a-SiO2 with 4.1 surface OH sites per nm², loss peak (mostly the Si-O stretch of O bonded to Hf and Si) in the infrared difference spectrum (after less before, reacting groups only, field normal to the surface, 20 cm-1 line width) of the step O-H* + O-Hf(NEtMe)3* → (O)2Hf(NEtMe)2* + HNEtMe (earlier: Hf(NEtMe)4 binds at O-H and loses NEtMe as HNEtMe), cell area 1.5 nm² by r2SCAN+rVV10 (remark: such values missed their lab check in r2SCAN+rVV10; one small patch, and a learned potential made the glass; the product may have lower forms) => ν̃_harm 984 1/cm
diamond cubic Si (Fd-3m), interstitial H next to interstitial H, charge 0, nearly D2d symmetry, local vibrational mode: the 4th highest of 4, mainly a rattling of the whole H2 molecule by DFT (r2SCAN) => ν_harm 662 1/cm